Simulation summary

MGGAC run on BeCd₄Se₅ (I-4) finished: calculated smallest valence-to-conduction band gap at the same k-point = 2.235 eV
PBEsol+DMFT run on PtNi₂Pb (I-4m2) finished: max. long-lived d moment (PM state) = 0.283 Bohr magnetons, largest instantaneous d-shell moment m_inst = 0.994 Bohr magnetons, effective mass enhancement = 1.805
optB88-vdW run on HgZnS2 (Pna21) finished: effective mass of electrons = 0.08 m0
r2SCAN run on tetragonal SiS2 (I-42d), +0.5% uniaxial strain along [100] finished: strain energy = 0.036 meV atom⁻¹, uniaxial stress σ (positive in tension) = 0.185 GPa
MACE-MPA-0 (machine-learned potential) run on Pt2Si (I4/mmm), -2% uniaxial strain along [001] (remark: doubtful) finished: strain energy = 2.817 meV atom⁻¹, uniaxial stress σ (positive in tension) = -3.138 GPa
r2SCAN run on TaVCo₆ (Cmmm) (remark: doubtful) finished: heat of formation = -0.04 eV/atom
RS-DDH run on Cs₂SiCl₄Br₂ (I4/mmm) finished: calculated bandgap energy = 5.69 eV
r2SCAN run on Ca₂C (Fm-3m) finished: volumetric mass density = 2.499 g cm⁻³, average nearest-neighbor distance = 2.709 Å, unit-cell parameter a = 6.257 Å, Ca-site bond length averaged over the 4 nearest neighbours = 2.709 Å